Task: estimate the DFT-r2SCAN result for interstitial F in amorphous InGaZnO4 of low density (5.24 g/cm³) (charge -1, as a fluoride ion, with F bonded to In at 2.16 Å, In at 2.18 Å) (remark: a learned potential made the glass).
Answer: ω_max of the defect (harmonic, host fixed) 353 cm^-1 and net Bader charge of that fluorine atom -0.80 e